First-principles data

At the RPBE level, Ga substituting for Si (site 2 of 4) in Zr2TiPdSi4 (Pm) (25% Ga) shows an electronic DOS in a window of about ±0.4 eV centered on the Fermi energy of 0.567 states/eV per atom.

According to r2SCAN, a Te atom occupying a Se lattice site in Ti2SeS (No. 44) (12.5% Te doping) has an electronic DOS in a window of about ±0.4 eV centered on the Fermi energy of 0.310 states/eV per atom.

At the TPSS level, In2GaTe2Se (No. 156) shows an electronic DOS in a window of about ±0.4 eV centered on the Fermi energy of 0.402 states/eV per atom.

According to LDA (VWN), NbWMo2S8 (P-6m2) has an electronic DOS in a window of about ±0.4 eV centered on the Fermi energy of 0.188 states/eV per atom.

According to PBE, neutral antisite Ge on the P sublattice in GeP3 (germanium triphosphide) (No. 166) (supercell of 32 atoms) has an electronic DOS in a window of about ±0.4 eV centered on the Fermi energy of 0.220 states/eV per atom.

At the r2SCAN+D3(BJ) level, Sn4SiGe5 (R3m) shows an electronic DOS in a window of about ±0.4 eV centered on the Fermi energy of 0.101 states/eV per atom.

At the LDA level, CsCl-type LiHg shows an electronic DOS in a window of about ±0.4 eV centered on the Fermi energy of 0.316 states/eV per atom.

According to r2SCAN, a neutral Al monovacancy (next to 6 Al, 4 Cu and 1 Ni) in CoNiCu2Al6 (No. 156) (supercell of 30 atoms) has an electronic DOS in a window of about ±0.4 eV centered on the Fermi energy of 0.309 states/eV per atom.

At the PBEsol level, WNbVMoO10 (No. 25) shows an electronic DOS in a window of about ±0.4 eV centered on the Fermi energy of 0.270 states/eV per atom, a spin polarisation of the electronic states near the Fermi level of -3.31 %, a highest spin moment of any atom of 0.647 μB and an excess enthalpy over a mechanical mixture of P-4 WV2MoO10 and P-4 WNb2MoO10 of 3.125 meV/atom.

According to PBEsol, vanadium aluminum carbide MAX phase (No. 194) has an electronic DOS in a window of about ±0.4 eV centered on the Fermi energy of 0.540 states/eV per atom.

At the PW91 level, a 2D sheet of VSe2 (vanadium diselenide) shows an electronic DOS in a window of about ±0.4 eV centered on the Fermi energy of 0.599 states/eV per atom, a spin polarisation of the electronic states near the Fermi level of 70.25 % and a highest spin moment of any atom of 1.250 μB.

At the r2SCAN level, Ti2CN (R-3m) shows an electronic DOS in a window of about ±0.4 eV centered on the Fermi energy of 0.320 states/eV per atom.